Computed values

Compound; Symmetry; Case; Method; Result; measured
tungsten trioxide; P-421m; ε_biax = +1.5% in the (110) plane, all other strains zero; hybrid DFT (HSE06); theoretical band gap 2.53 eV; unstrained WO3 (P21/c): band gap 2.7 eV (indirect)
ordered Hg0.375Zn0.625S0.75Se0.25; P3m1; (0001) plane strained biaxially by +0.8%; Stillinger-Weber (force field); "energy relative to the unstrained cell 1.061 meV/atom; mean in-plane stress, positive in tension 0.954 GPa"; -
zinc-blende beryllium sulfide; F-43m; (001) plane strained biaxially by -1%; DFT (r2SCAN); theoretical smallest direct gap 6.209 eV; -
Zr3Rh2PdAl3; P-62m; -; r²SCAN-L; formation energy -0.83 eV per atom; -